Computed values

At the DFT-LDA level, O-deficient, Y-doped monoclinic Hf₀.₅Zr₀.₅O₂ (P21/c), 6.25% of cation sites holding Y and 1.56% of O sites empty for charge neutrality (lattice-matched to the polar phase's (111) plane under +2% biaxial strain, own minimum-energy orientation, cation disorder from a single Hf₁₅Zr₁₅Y₂O₆₃ SQS) (remark: not checked against measurements) shows a mean static permittivity (at fixed strain) of 19.1, a static permittivity normal to the film (at fixed strain, with its long axis at about 55° to the film's normal, its twofold axis at about 55° to the film's normal and the normal within its obtuse angle) of 19.5, a mean optical permittivity of 5.20, a lowest principal static permittivity (at fixed strain) of 16.5, a middle principal static permittivity (at fixed strain) of 20.2 and a highest principal static permittivity (at fixed strain) of 20.7.

According to DFT-LDA, polar o-HfO₂ with 12.5% of the cations replaced by Al and 3.12% of the O sites left vacant as compensation (fully relaxed, single Hf₂₈Al₄O₆₂ SQS) (remark: a more distorted form of the stress-free polar phase is lower) has a mean static permittivity (at fixed strain) of 22.6, a static permittivity along the long axis a (at fixed strain) of 18.6, a static permittivity along b (at fixed strain) of 23.6 and a static permittivity along the polar axis c (at fixed strain) of 25.6.